Simulation summary

crystal; space group; case; method; ε_∞ (scissor-corrected to the HSE06 gap); static dielectric constant with the band gap corrected to the HSE06 value
Mg2HgZnS4; I-42m; carriers: electrons; PBEsol, with the gap widened to HSE06's; 4.9; 9.0
scheelite-type BaMoO4; I41/a; carriers: electrons; PBEsol, with the gap widened to HSE06's; 3.2; 10.3
ordered Cd0.5Zn0.5Te; I-42d; carriers: holes; PBEsol, with the gap widened to HSE06's; 7.4; 10.2